| crystal | system | method | remark | system potential energy measured from that of the unperturbed target and the free projectile [eV] |
|---|---|---|---|---|
| rearranged form of amorphous Si3N4 with NH2 and NH | one impact of a neutral 25 eV O atom, incident along the normal, on a line that passes 1.12 Å from N 4.2 Å below the top and 0.41 Å from Si 5.2 Å below the top, slab at 0 K, at the moment of the greatest force on the projectile | r2SCAN+rVV10 on r2SCAN geometries | not checked against measurements; one trajectory, not a mean; a learned potential made the glass | 11.35 |